Simulation summary

| Compound | Space group | Functional | Stabilisation energy of non-collinear magnetic order with respect to the lowest-energy collinear order [meV per magnetic atom] | Noncollinear stabilization energy with the crystal structure held fixed [meV per magnetic atom] | Energy lowering from the most stable planar or collinear to a non-coplanar spin structure [meV per magnetic atom] | Stabilization energy of the most stable spin configuration found, collinear or not, relative to the trial's own configuration [meV per magnetic atom] | net moment per magnetic atom from an unconstrained noncollinear calculation [μB] | μ₀M (noncollinearity allowed) [T] |
|---|---|---|---|---|---|---|---|---|
| EuZnGe | P63/mmc | r2SCAN+rVV10 | 0.0 | 0.0 | 0.0 | 0.0 | 7.02 | 1.22 |
| MnSc2Se4 | Fd-3m | DFT (r2SCAN) | 0.0 | 0.0 | 0.0 | 0.0 | 0.00 | 0.00 |
| NiVTe₂ | Pmna | r2SCAN+rVV10 | 0.0 | 0.0 | 0.0 | 0.0 | 0.00 | 0.00 |